First-principles data

compound, case, method, remark, "defect formation energy from the H-passivated site, charge state +1 [eV]", "defect formation energy from the H-passivated site, charge state 0 [eV]", "defect formation energy from the H-passivated site, charge state -1 [eV]"
a Si dangling bond (backed by two Si and one O) near the interface of SiO2 on Si(001), "1.3 Å into the Si from interface 1, Fermi level at the VBM of Si, against H2 molecules", r2SCAN, one site in one model; not checked against measurements, 1.31, 1.32, 2.28